Simulation summary

Q: What does r2SCAN + a Boltzmann size-effect model give for gamma-TiAl (space group P4/mmm) ((111) top surface, current in that plane and perpendicular to [1-10], single crystal with fully diffuse surfaces) (remark: not checked against measurements; its bulk resistivity comes from a calculation that missed its lab check)?
A: The square-wire resistivity at 295 K and 5 nm linewidth is 45.1 μΩ-cm, the square-wire resistivity at 295 K and 10 nm linewidth is 33.5 μΩ-cm and the square-wire resistivity at 295 K and 20 nm linewidth is 27.5 μΩ-cm.